DFT results

Nb2Zr [P4/nmm, No. 129]
functional: r²SCAN
relative spread of the superconducting gap over the Fermi surface (r2SCAN, with any SOC correction): 22 %
intrinsic London penetration depth from r²SCAN, with any correction for spin-orbit coupling: 56 nm
r2SCAN superconducting coherence length in the clean limit, including any spin-orbit correction: 9 nm
product λ⟨ω²⟩ of EPC constant and mean square phonon frequency in r2SCAN, with any SOC correction: 325 meV²
ω_log: 10.1 meV

NbO [Pm-3m]
functional: r²SCAN
relative spread of the superconducting gap over the Fermi surface (r2SCAN, with any SOC correction): 103 %
intrinsic London penetration depth from r²SCAN, with any correction for spin-orbit coupling: 45 nm
r2SCAN superconducting coherence length in the clean limit, including any spin-orbit correction: 242 nm
product λ⟨ω²⟩ of EPC constant and mean square phonon frequency in r2SCAN, with any SOC correction: 476 meV²
logarithmic average phonon frequency ω_log in r2SCAN, including any spin-orbit correction: 24.8 meV

CuZr3O [Cmcm, No. 63]
functional: r²SCAN
relative spread of the superconducting gap over the Fermi surface (r2SCAN, with any SOC correction): 52 %
intrinsic London penetration depth from r²SCAN, with any correction for spin-orbit coupling: 85 nm
r2SCAN superconducting coherence length in the clean limit, including any spin-orbit correction: 50 nm
electron–phonon coupling constant times mean square phonon energy: 235 meV²
logarithmic average phonon frequency ω_log in r2SCAN, including any spin-orbit correction: 13.5 meV

Ga [C2/c]
functional: r²SCAN
remark: relaxed again into space group Cmcm
relative spread of the superconducting gap over the Fermi surface (r2SCAN, with any SOC correction): 38 %
intrinsic London penetration depth from r²SCAN, with any correction for spin-orbit coupling: 26 nm
r2SCAN superconducting coherence length in the clean limit, including any spin-orbit correction: 167 nm
product λ⟨ω²⟩ of EPC constant and mean square phonon frequency in r2SCAN, with any SOC correction: 138 meV²
logarithmic average phonon frequency ω_log in r2SCAN, including any spin-orbit correction: 8.4 meV
depairing current density J_d of the defect-free crystal: 87 MA/cm²